First-principles data

(1 0 0) ordered Ge0.75Si0.25O2 surface in Immm by DFT-r2SCAN → surface energy 1.19 J/m²
OsAs2P2 in P2_1/c by r2SCAN+rVV10 → shear modulus 107 GPa, Young's modulus 262 GPa
NaLiBaMgP2 in Pmc2_1 by DFT-r2SCAN → shear modulus 27 GPa, Young's modulus 67 GPa
(0 0 1) HgAl2SiSb4 surface in I-4 by DFT-r2SCAN (remark: may be polar) → surface energy 0.59 J/m²
HgMo3Te2Se4 in P-6m2 by r2SCAN+rVV10 → net magnetic moment 0.00 μB per atom
Li2HgSnTe4 in I-42m by HSE06+D3 → volume 30.4 Å³ per atom
PdGe2O6 in Pnnm by DFT-r2SCAN → lattice thermal conductivity along a at 300 K by the Boltzmann equation in r2SCAN 13.31 W/(m K), lattice thermal conductivity along b at 300 K by the Boltzmann equation in r2SCAN 15.23 W/(m K), lattice thermal conductivity along c at 300 K by the Boltzmann equation in r2SCAN 31.95 W/(m K), free path beyond which half of the heat is carried at 300 K by the Boltzmann equation in r2SCAN 48.9 nm, mean lattice thermal conductivity with one isotope of each element at 300 K by the Boltzmann equation in r2SCAN 20.70 W/(m K), share of the heat-carrying phonons' scattering that is by four-phonon collisions at 300 K by the Boltzmann equation in r2SCAN 14.1 %
silicon dicarbide in Pbam by r2SCAN+rVV10, for the best-conducting or the mean polarisation → energy of the lowest plasmon for the best-conducting or the mean polarisation 2.08 eV
Zn2In3GaO8 in R-3m, temperature: 300, bands: hse06, carriers: electrons, doping: 19 by AMSET (r2SCAN's bands fitted to HSE06's, with spin-orbit coupling) → mobility of electrons at 300 K by AMSET 261 cm²/(V s), mobility of electrons at 300 K by AMSET along the second-best axis 270 cm²/(V s), share of polar phonons in the pure crystal's scattering of electrons at 300 K 98 %, rate at which polar phonons scatter electrons in the pure crystal at 300 K 26.4 per ps, mobility with 10¹⁹ electrons per cm³ at 300 K by AMSET 173 cm²/(V s), conductivity with 10¹⁹ electrons per cm³ at 300 K by AMSET 278 S/cm
Lu3BiMo2O12 in P-1, (01-1) surface by r2SCAN+U → surface energy 0.75 J/m²
Ba2PbTiO6 in Fm-3m by DFT-r2SCAN → density 7.35 g/cm³, energy above competing phases 5 meV/atom, cohesive energy 5.52 eV/atom
Bi2SnTe4 in R-3m by r2SCAN+rVV10 → shear modulus 21 GPa, Young's modulus 51 GPa